1. matlockite-type barium chlorofluoride: r2SCAN+D3 length of lattice vector a 4.383 angstrom, lattice constant c 7.209 angstrom; vs expt.: a = 4.38, c = 7.23 Å (E01 type, X-ray diffraction)
2. orthorhombic bismuth sulphide, structure relaxed with r2SCAN+rVV10: HSE06, changed by as much as spin-orbit coupling changes the semilocal one calculated energy band gap 1.49 eV; vs expt.: band gap = 1.3 eV (298 K)